With transition-state theory on HSE06-D3(BJ)//r2SCAN+rVV10 with a CCSD(T) cluster correction, we obtain for the etch step (*O)Si(OH)3 + H2O(g) → *OH + Si(OH)4(g) (H2O breaking the last Si-O back bond, with a neighbouring group of the surface as the proton's relay; once the site has reacted with 2 H2O) on (10-10) α-quartz SiO2 bearing 7.6 vicinal OH groups per nm² (supercell cross-section 1.31 nm²) (remark: r2SCAN+rVV10 missed its lab check on barriers) a log10 of the rate of crossing the barrier in s⁻¹ (from the gas at 1 Torr, per free site, 25 °C) of -22.6, a log10 of the rate of crossing the barrier in s⁻¹ (from the gas at 1 Torr, per free site, 250 °C) of -12.4, a log10 of the rate of crossing the barrier in s⁻¹ (from the gas at 1 Torr, per free site, 600 °C) of -6.9, a log10 of the rate constant of crossing the barrier in s⁻¹ (from the adsorbed state, 25 °C) of -22.4, a log10 of the rate constant of crossing the barrier in s⁻¹ (from the adsorbed state, 250 °C) of -7.4 and a log10 of the rate constant of crossing the barrier in s⁻¹ (from the adsorbed state, 600 °C) of 0.5.

With r2SCAN+rVV10, we obtain for a single Fe adatom at a densely packed step edge of Mo(110) (remark: this method missed its lab check on metal adatoms; the slab's magnetism may be an artefact) an adsorption energy at the step's foot, from the free atom (negative if bound) of -4.789 eV.

With HSE06 on r2SCAN geometries, we obtain for an O atom (bonded to 4 Zn at 1.95 to 2.05 Å) in a-Ga-Zn-O (cation ratio Ga:Zn = 1:5) (undefected host, quenched structure no. 4) (remark: such values missed their lab check; a learned potential made the glass) a quadrupole coupling C_Q of ¹⁷O of -0.65 MHz.

With HSE, we obtain for Ca on Al's site next to Zr on Al's site in alpha-Al2O3 in R-3c (charge -1, spin 1/2, about C3 symmetry, nucleus: O with 4 Al at 1.83 to 1.99 Å, 4.36 Å from the atom with the most spin, mean of 3 alike) an isotropic ¹⁷O hyperfine coupling a of -1.36 MHz, an axial ¹⁷O hyperfine coupling b (A∥ = a + 2b) of -0.23 MHz, a quadrupole coupling eQVzz/h of ¹⁷O of 2.14 MHz, a field-gradient asymmetry η of 0.22 and a net spin on the atom (in its Voronoi cell) of 0.001 electrons.

Calculations on the formation of NiCl* and Cl* from NiCl2* on the Al/Ni-terminated NiAl(110) slab with H preadsorbed at an areal density of 12.8 nm⁻² (cell cross-section 0.94 nm^2) with RPBE//rev-vdW-DF2 (remark: the barrier may be too high, as the path starts above the reactants' lowest state; the saddle has no imaginary mode on a rigid slab; the layer rearranges into a higher form than its reference, and a lower one may exist) yield a reverse activation barrier from the separately adsorbed products of 0.56 eV, an energy of the transition state relative to the gas-phase reactant of -1.41 eV and an energy of the transition state less that on the clean surface, both relative to the gas of 0.22 eV.

Calculations on calcium-doped wurtzite ZnS (41.7% of cation sites) (fully relaxed Zn28Ca20S48 supercell, one special quasi-random structure) with r2SCAN+rVV10 (remark: not checked against measurements) yield a longitudinal sound speed along c at open circuit of 4.92 km/s.

With r2SCAN ΔSCF on r2SCAN+rVV10 geometries, we obtain for a Si atom (in Cl2HSi; bonded to H and 2 Cl, and to O of the surface) of reacted SiHCl3 (split into Cl2HSi (on La and O) and Cl (on La)) on hexagonal La2O3 with a bare (0001) surface (adsorbed at an areal density of 0.83/nm²) (remark: not checked against measurements; other products may be lower; a little less sure, as it converged slowly) a core-level Si 2p3/2 binding-energy shift (relative to Si bonded to H and 3 Cl in gaseous SiHCl3) of -2.25 eV and a final-state (screening) part of the Si 2p3/2 shift (relative to Si bonded to H and 3 Cl in gaseous SiHCl3) of -1.07 eV.

Calculations on an O vacancy near the interface of monoclinic HfO2(001) on amorphous SiO2 (6.0 Å into the amorphous SiO2 from interface 1, total charge 0, reaction: Si-Si + HF → Si-F + H-Si) with r²SCAN (remark: one path at one site in one model; only H's modes are counted; not checked against measurements) yield a zero-point correction to the forward barrier (with hydrogen) of -0.137 eV, a zero-point correction to the forward barrier (with deuterium) of -0.097 eV, a zero-point correction to the reverse barrier (with hydrogen) of -0.093 eV, a zero-point correction to the reverse barrier (with deuterium) of -0.066 eV, a zero-point correction to the reaction energy (with hydrogen) of -0.044 eV and a zero-point correction to the reaction energy (with deuterium) of -0.031 eV.

With ωB97M-V/SMD//B3LYP-D4 with 12 explicit outer waters, we obtain for the aqueous-phase ligand substitution step [WO2(C2O4)(OH)2]²⁻ + C2H2O4 ⇄ [WO2(C2HO4)(C2O4)(OH)]²⁻ + H2O (ligand, in any protonation state: oxalate) (remark: not checked against measurements, and ωB97M-V/SMD's mean absolute error on binding constants is 2.5 log units) a log10 of the equilibrium constant at 25 °C of 0.6 and a standard Gibbs energy of reaction at 25 °C of -3.3 kJ/mol.

With BEEF-vdW on rev-vdW-DF2 geometries, we obtain for an ordered monolayer of the carboxylic acid C11H5F17O2 (R-COOH → RCOO* + ½ H2, R = 1H,1H,2H,2H-perfluorodecyl) on adsorbate-free θ-phase TaN(0001) with Ta as the top layer (coverage 3.84 molecules nm⁻², 2 per surface cell) (remark: not checked against measurements) a work function of the uncoated surface of 5.25 eV.

With r2SCAN+rVV10, we obtain for the reaction O-H* + Si2H6 → O-SiH3* + SiH4 (first ligand exchange) on hydroxylated HfO2(-111) of the monoclinic phase, with 2.3 terminal and 2.3 bridging OH groups per nm² (slab area 1.31 nm² per cell) (remark: not checked against measurements) an adsorption energy before reaction (negative if bound) of -0.74 eV, a reaction energy (from the separated reactants to the separated products) of -1.23 eV, a reaction energy (from the separated reactants to the separated products, at the best site found) of -1.35 eV, a reaction energy (from the separated reactants to the adsorbed products, before desorption) of -1.67 eV and a desorption energy of the gaseous product of 0.44 eV.

Calculations on an extra Co atom in amorphous Nb2O5 (Fermi level at mid-gap) with DD-PBE0 on r2SCAN geometries (remark: not checked against measurements; a learned potential made the glass) yield a most stable charge state of 2 e.

With r2SCAN + T-matrix and Boltzmann transport, we obtain for In replacing C (InC) in 3C-carborundum in F-43m (RTA at 300 K, q = +1, S = 2/2, n_def = 1×10²⁰ cm⁻³, without phonon–carrier scattering) (remark: this method missed its lab check on dopants that give free carriers; the defect's scattering is probably a little low; leaves out scattering by the defect's spin or reorientation; may not be converged in the phonon mesh; rough, as its electronic state depends on the k-points) a phonon frequency (below which 50% of the heat is carried) of 1.9 THz and a phonon mean free path (below which 50% of the heat is carried) of 1500 nm.

Calculations on the elementary step MoCl4* → MoCl3* + Cl* on the Si termination of Mo3Si(110) at 17.7 nm⁻² Mo precoverage (cell cross-section 1.35 nm^2) with rev-vdW-DF2 (remark: this method missed its lab check on clean surfaces' barriers; no saddle, as the path falls straight to the products; a reactant or product has no intact minimum) yield an energy of the proposed path's top relative to the gas-phase reactant of -7.66 eV.

With r²SCAN, we obtain for an O atom (bonded to 3 In; 3.07 Å from the defect) at an O vacancy holding one H (charge -1; as H on metal; the missing O was bonded to 4 In; nearest metals In at 2.0 Å, In at 2.2 Å, In at 2.3 Å, In at 2.4 Å and Zn at 3.3 Å) in amorphous In-Zn oxide (In:Zn = 5:1) (remark: not checked against measurements; a learned potential made the glass; it may ionize in a larger cell; metals trap two of the electrons, and in HSE06 such forms are almost never as stable as charge +1; without the cell's charged background, about 0.2 eV higher per unit of positive charge; with the core hole its sign may differ) an initial-state O 1s binding-energy shift (relative to its element's mean in the defect-free film) of -0.08 eV and an initial-state O 1s binding-energy shift (relative to the same atom without the defect) of -0.05 eV.

With r2SCAN+rVV10, we obtain for the etch step *GaF + *NH + HF(g) + H2O(g) → *GaF-F + *NH-H + H2O(g) (HF splitting its H-F bond over GaF and NH, with H2O as the proton's relay) on (10-10) face of GaN with one F adsorbed on each topmost Ga site and one H on each topmost N site (supercell cross-section 0.99 nm²) (remark: the saddle covers only a later part of the step) a zero-point correction to the activation barrier (from the adsorbed state) of -0.09 eV and a zero-point correction to the transition-state energy (relative to the separated reactants) of 0.09 eV.

Calculations on the gas-phase dissociation BMe2(acac)⁻ → BMe(acac)⁻ + CH3 (acac: acetylacetonato) with ωB97M-V//ωB97X-D3(BJ) (remark: not checked against measurements) yield a dissociation energy at 0 K of 2.93 eV.

With r2SCAN on HSE06 geometries, we obtain for a Ti–H defect pair (Ti_Ga–H_i) in beta-gallia (charge +1, spin 1/2, on the Ga site with 6 O at a mean 2.00 Å, about C1 symmetry, nucleus: Ti with 6 O at 1.95 to 2.21 Å, part of the defect and with the most spin) a net spin on the atom (in its Voronoi cell) of 0.898 electrons.

With r2SCAN+rVV10, we obtain for the etch step (*Ge)(*Si)Ge(OH)2 + H2O(g) + H2O(g) → (*Si)Ge(OH)3 + *GeH + H2O(g) (H2O breaking the Ge-Ge back bond, with a second H2O as the proton's relay; once the site has reacted with 1 H2O) on Si0.5Ge0.5(100)-(2×1), with one H on each dimer atom (at the Ge that starts bonded to O at 1.79, O at 1.80, Si at 2.40 and Ge at 2.44 Å, whose 2.44 Å bond breaks, 1.22 nm² cell) (remark: not checked against measurements; one random arrangement of the alloy) a co-adsorption energy of both molecules before reaction (negative if bound) of -1.10 eV, a reaction energy (from the separated reactants to the separated products) of 0.23 eV, a reaction energy (from the separated reactants to the adsorbed products, before desorption) of -0.27 eV and a desorption energy of the gaseous product of 0.50 eV.

Calculations on the breaking of the silicon-silicon bond in SiH(SiH3)F-SiH3 (a molecular model of silicon) by the NH2O⁻ ion in water (1 M etchant, 3 more waters treated explicitly, associative channel) with PBE0-D3(BJ)/SMD//B3LYP-D4 (remark: this method missed its lab check) yield a Gibbs energy of the reactant complex relative to the separated reactants (25 °C) of 23.4 kJ/mol, a Gibbs energy of the first intermediate relative to the separated reactants (adduct, 25 °C) of -33.7 kJ/mol, a Gibbs energy of the second intermediate relative to the separated reactants (with the bond broken and a new group on the center, 25 °C) of 15.1 kJ/mol, a Gibbs energy of the third transition state relative to the separated reactants (Si-O forms, 25 °C) of 27.3 kJ/mol, a Gibbs energy of the third intermediate relative to the separated reactants (with the bond broken and a new group on the center, 25 °C) of 23.6 kJ/mol and a Gibbs energy of the product complex relative to the separated reactants (25 °C) of -108.7 kJ/mol.

With r²SCAN, we obtain for Ge:V (Fd-3m, 3.12 at.% substitutional, N_V = 1.4×10²¹ cm⁻³) (periodically doped with neutral impurities, r2SCAN cell parameters from before doping, excluding SOC, CB edge read at the L point) (remark: not checked against measurements) a Fermi level below the valence band edge (undoped host with as many holes in rigid bands) of 0.495 eV and a density of states at the Fermi level (undoped host with as many holes in rigid bands) of 4.8e+21 per eV per cm³.

With r2SCAN ΔSCF, we obtain for an O atom (neighbours Ga at 1.81 Å (which has 4 O), Zn at 1.92 Å (4 O), Zn at 1.97 Å (4 O); 2.63 Å from the defect) at an O vacancy (charge +2; the missing O was bonded to 2 Ga and 2 Zn; nearest metals Ga at 2.0 Å, Zn at 2.4 Å, Ga at 2.8 Å, Zn at 2.9 Å and Zn at 3.3 Å) in amorphous multicomponent oxide with In, Ga and Zn cations in a mole ratio of 1:4:1 (remark: not checked against measurements; a learned potential made the glass; without the cell's charged background, about 0.2 eV higher per unit of positive charge) a core-level O 1s binding-energy shift (relative to its element's mean in the defect-free film) of -0.15 eV.

Calculations on a Zn–Cr defect pair (Zn_Si–Cr_i) in diamond cubic elemental silicon in Fd-3m (net spin moment: 4 μB for charge 0, 5 μB for charge -1) with DD-r2SCAN yield a mass-weighted displacement ΔQ between the charge states (0/-1) of 1.28 amu^½ Å and a largest displacement of an atom between the charge states (0/-1) of 0.08 Å.

Calculations on adsorbed Al(CH3)BrCl on the Al-terminated ZrAl3(110) slab in the D0₂₃ structure with r2SCAN+rVV10//rev-vdW-DF2 (remark: the same calculation in rev-vdW-DF2 missed its lab check on binding energies) yield a harmonic free energy of adsorption at 10 Pa (200 °C) of -0.76 eV, a harmonic free energy of adsorption at 10 Pa (300 °C) of -0.49 eV and a harmonic free energy of adsorption at 10 Pa (400 °C) of -0.23 eV.